{"formula": "Fm-3m ZrC(100) on P63/mmc BaAgP(0001)", "xc": "r²SCAN+rVV10", "shortest nearest-neighbor distance across the interface [Å]": 3.06, "interface dipole [eV]": 2.22}
{"formula": "monoclinic bismuth vanadate (11-1) with a niobium monoboride (010) overlayer, coincidence cell 4", "xc": "r²SCAN+rVV10", "shortest nearest-neighbor distance across the interface [Å]": 1.99, "interface dipole [eV]": 0.200}
{"formula": "boron oxide (01-11) with a tantalum diboride (10-11) overlayer", "xc": "r²SCAN+rVV10", "shortest nearest-neighbor distance across the interface [Å]": 1.59, "interface dipole [eV]": 0.229}
{"formula": "germanium(100) with a silver bromide (100) overlayer", "xc": "r²SCAN+rVV10", "shortest nearest-neighbor distance across the interface [Å]": 2.52, "interface dipole [eV]": 0.620}
{"formula": "indium disilicate (010) with a platinum(111) overlayer, coincidence cell 3", "xc": "r²SCAN+rVV10", "shortest nearest-neighbor distance across the interface [Å]": 2.14, "interface dipole [eV]": 0.935}
{"formula": "indium phosphide (110) with a tin(100) overlayer", "xc": "r²SCAN+rVV10", "shortest nearest-neighbor distance across the interface [Å]": 2.64, "interface dipole [eV]": -0.629}
{"formula": "cubic zinc sulfide (110) with a titanium carbide (100) overlayer", "xc": "r²SCAN+rVV10", "shortest nearest-neighbor distance across the interface [Å]": 2.21, "interface dipole [eV]": -0.753}
{"formula": "indium phosphide (110) with a zirconium carbide (100) overlayer", "xc": "r²SCAN+rVV10", "shortest nearest-neighbor distance across the interface [Å]": 1.85, "interface dipole [eV]": -0.00421}
{"formula": "Ga4GeO8(001) with a zirconium(10-11) overlayer", "xc": "r²SCAN+rVV10", "shortest nearest-neighbor distance across the interface [Å]": 2.17, "interface dipole [eV]": -1.13}
{"formula": "ilmenite-type calcium stannate (0001) with an aluminum(111) overlayer", "xc": "r²SCAN+rVV10", "shortest nearest-neighbor distance across the interface [Å]": 1.96, "interface dipole [eV]": 3.40}
{"formula": "calcium oxide (100) with a dysprosium(10-11) overlayer", "xc": "r²SCAN+rVV10", "shortest nearest-neighbor distance across the interface [Å]": 2.35, "interface dipole [eV]": 2.85}
{"formula": "Fm-3m Pd(110) on I41/amd LuVO4(100)", "xc": "r²SCAN+rVV10", "shortest nearest-neighbor distance across the interface [Å]": 2.05, "interface dipole [eV]": -0.0286}